First-principles data

crystal & symmetry & functional & remark & calculated band gap [eV] \\
\hline
S1 Sb2 Te2 & R3m, #160 & PBE+D3(BJ) & doubtful: the k-points may have missed a band edge, or a crossing of bands & 0.4 \\